Cs4CdAs2 (R-3m) / DFT-PBEsol / mean electron effective mass: 0.27 electron masses
C₈H₈N₂O₂ (C2/c) / r²SCAN+D4 / mean electron effective mass: 2.16 electron masses
wolframite InTaO₄ (P2/c), uniaxial [100] strain of -3%, laterally clamped / vdW-DF2 / mean electron effective mass: 1.07 electron masses
In₃Al₃P₄As₂ (P3m1), biaxially strained by +3% in the (0001) plane / hybrid DFT (HSE06) / mean electron effective mass: 0.12 electron masses
K5AgO2Se (P4/mmm), -1% uniaxial strain along [001] / r²SCAN+rVV10 / mean electron effective mass: 1.08 electron masses
C₁₀H₁₀F₆IN₂P (C2/m), biaxially strained by -1% in the (100) plane / HSE06+D3(BJ) (remark: doubtful) / mean electron effective mass: 2.24 electron masses
Kr (Im-3m) / r²SCAN+D3(BJ) / mean electron effective mass: 0.48 electron masses [measured: Kr (solid, Fm-3m): electron mass = 0.5 m_e (from Wannier series of methyl iodide impurity, impurity absorption spectra)]
C₁₅H₃₀InN₃O₃S₃ (P-1), external pressure of 1.5 GPa / HSE06+D3 (remark: doubtful: the cell isn't fully relaxed) / mean electron effective mass: 4.27 electron masses
ZnInGaSe₃Te (P1), -2.4% strain applied along the [100] axis / DFT-PBEsol / mean electron effective mass: 0.11 electron masses
NaFeClBr₃ (P1), in the AgFeClBr₃ lattice / DFT-PBEsol (remark: doubtful) / mean electron effective mass: 8.67 electron masses
AlIn3N4 (Amm2) / DFT-PBEsol / mean electron effective mass: 0.08 electron masses
AuTaF₆ (R-3) / DFT (r2SCAN) / mean electron effective mass: 0.83 electron masses
C₄H₉N (P2₁/c) / rVV10 / mean electron effective mass: 1.28 electron masses
Si₆H₂₂N₂O₆P₂ (P2₁/c) / HSE06+D3(BJ) (remark: doubtful) / mean electron effective mass: 1.87 electron masses
zircon GdVO₄, biaxially strained by +1.5% in the (100) plane / DFT (r2SCAN) / mean electron effective mass: 1.11 electron masses
Ga2SiO5 (Pnma) / DFT-PBEsol / mean electron effective mass: 0.34 electron masses
ZnLuAlTe₄ (I-4) / hybrid DFT (HSE06) / mean electron effective mass: 0.45 electron masses
Ca3HfTiO7 (I4mm) / DFT-PBEsol / mean electron effective mass: 0.65 electron masses
Sr₃Ca₅Ni₂S₁₂ (R32), biaxially strained by -0.8% in the (11-20) plane / DFT (r2SCAN) / mean electron effective mass: 0.56 electron masses
C16H6F4N2O2 (P21/c), at 6 GPa / r²SCAN+D3(BJ) (remark: doubtful: two programs disagree under rVV10) / mean electron effective mass: 3.96 electron masses
CS₂ (P4₂/mnm) / rVV10 / mean electron effective mass: 1.02 electron masses
Pb₄MgS₃Se₂ (I4mm) / AM05 / mean electron effective mass: 0.24 electron masses
BNH₂ (P4₃2₁2), external pressure of 1.5 GPa / non-SCC DFTB+LJ (tight binding) (remark: doubtful) / mean electron effective mass: 7.66 electron masses
AlB₆As₇ (R3) / TASK / mean electron effective mass: 0.30 electron masses
Cu₂ZnSiS₄ (Pc), -1% strain applied along the [100] axis / DFT-PBEsol / mean electron effective mass: 0.21 electron masses
Ba₃La₃InO₉ (R3) / DFT (r2SCAN) / mean electron effective mass: 0.49 electron masses
FeSn2C6P6 (P-31m) / r²SCAN+rVV10 / mean electron effective mass: 0.39 electron masses
Mg₄Sn₃GeN₈ (P1) / TPSS / mean electron effective mass: 0.17 electron masses
hexagonal diamond Si, shear strain of +0.75% between the [0001] and [1-100] directions / mBJ (remark: doubtful) / mean electron effective mass: 0.30 electron masses [measured: unstrained Si (phase not stated): electron mass = 0.19 m_e (lowest value of the anisotropic mass)]
scheelite SrWO₄ (I4₁/a) / mBJ / mean electron effective mass: 4.00 electron masses
CsSrH₃ (Pm-3m) / LAK / mean electron effective mass: 0.47 electron masses
NaNbWO₆ (P-42₁m), biaxially strained by -0.5% in the (001) plane / DFT-PBEsol / mean electron effective mass: 0.86 electron masses